Computed values

r2SCAN+rVV10 gives Cs$_2$CaYbP$_2$ (No. 115) a d$_{NN}$(Ca–P) of 2.86 Å, a d$_{NN}$(Yb–P) of 2.86 Å and a d$_{NN}$(Cs–P) of 3.62 Å. r²SCAN predicts that Cs$_2$KCrH$_6$ (No. 225) has a highest spin moment in any atom-centred sphere of 2.21 μ_B. r²SCAN gives BaCu2GaAl2 (Cmcm) a 11 component of the elastic stiffness tensor in Voigt notation of 130 GPa, a 12 component of the elastic stiffness tensor in Voigt notation of 42.7 GPa, a 13 component of the elastic stiffness tensor in Voigt notation of 32.2 GPa, a 22 component of the elastic stiffness tensor in Voigt notation of 133 GPa, a 23 component of the elastic stiffness tensor in Voigt notation of 50.1 GPa and a 33 component of the elastic stiffness tensor in Voigt notation of 153 GPa. r²SCAN gives Mg$_2$Cu$_3$Ga$_2$ (No. 12) a Ga quadrupolar coupling constant C$_Q$ (absolute value) of 22.7 MHz and a highest Ga NQR frequency of 12.6 MHz. r2SCAN+rVV10 predicts that RbSnSb (No. 160) has an electron density-of-states effective mass of 0.51 m₀, a N$_C$ (300 K) of 9.1e+18 cm^-3, a gap to the next-higher conduction band of 1.12 eV, an effective mass of holes of 0.32 m₀, a m*$_{DOS}$,h of 0.78 m₀ and an effective density of states at the valence band edge at 300 K of 1.7e+19 cm^-3. r2SCAN+rVV10 shifted to the HSE06 gap gives BaLa$_2$S$_4$ (No. 122) a threshold energy for direct absorption of 1 per micrometer of 3.27 eV, a computed energy difference ΔE (absorption onset minus band gap) of 0.26 eV, a threshold energy for direct absorption of 10 per micrometer of 3.56 eV, an optical absorption coefficient for vertical transitions at a wavelength of 589 nm of 0.00 per μm and a theoretical maximum power conversion efficiency of a 0.5 μm thick solar cell from direct absorption of 2.5 %. r²SCAN gives Y$_3$AuIn$_3$ (No. 12) a mean net atomic charge of Y from Bader analysis of 1.62 e, a mean net atomic charge of Au from Bader analysis of -1.65 e and a mean net atomic charge of In from Bader analysis of -1.07 e. HSE06 gives RbSrZnCl$_5$ (No. 15) a computed electronic band gap of 6.16 eV. r²SCAN gives TaRh$_5$Ga$_4$ (No. 123) an occupation n_4p per Ga atom of 2.1 and a DOS-weighted average of E − E$_F$ over occupied Ga 4p states of -4.83 eV. r²SCAN gives AmTa$_2$O$_7$ (No. 12) a formation enthalpy of -3.07 eV per atom. r²SCAN predicts that Pd$_7$AgTe$_2$ (No. 139) has an occupation n_5p per Te atom of 4.0 and a DOS-weighted average of E − E$_F$ over occupied Te 5p states of -4.93 eV. r²SCAN gives BaAuIn (No. 189) a formation enthalpy of -0.70 eV per atom. HSE06 predicts that Li$_{12}$Mn$_2$O$_9$ (No. 1) has a largest sphere-integrated Mn moment magnitude of 3.12 μ_B. r²SCAN gives Ba$_2$Ir$_2$Si$_2$B (No. 12) a plasma frequency of 3.20 eV, an rms band velocity at the Fermi level of 5.23 ×10⁵ m/s, a ρ$_0$ × λ of 26.5 ×10⁻¹⁶ Ω m², a minimum plasma frequency of 1.88 eV, a largest principal plasma frequency of 4.37 eV and an electrical resistivity times electron mean free path (ρ·λ) for transport along the best axis of 14.8 ×10⁻¹⁶ Ω m². r²SCAN gives YMg$_{14}$Sn (No. 38) a mean net atomic charge of Sn from Bader analysis of -2.76 e. r²SCAN predicts that ThCu$_2$Sn$_2$ (No. 129) has a L* value of 79, a CIELAB a* of -1, a CIELAB b* (+ yellow, − blue) of 2 and a CIE 1976 a,b chroma of 2.